Ba16LaCu7TaTe7O48 (P2/m) by r2SCAN+U => ΔEf -2.26 eV/atom
AcRhO3 (No. 62) by DFT-r2SCAN => ΔEf -2.36 eV/atom
Sc8Ag4Ga3Sn (No. 221) by DFT-r2SCAN => ΔEf -0.49 eV/atom
CsLiZnAl2Te5 (No. 17) by HSE06+D3 => ΔEf -0.77 eV/atom
Y2Th2UO10 (No. 166) by DFT-r2SCAN => ΔEf -3.90 eV/atom
Cs2C12Te3 (No. 6) by r2SCAN+rVV10 => ΔEf -0.22 eV/atom
Ag2Al2O5 (C2/m) by DFT-r2SCAN => ΔEf -1.83 eV/atom
Tl3Cu7Mg16Al6Se32 (No. 111) by r2SCANh => ΔEf -1.06 eV/atom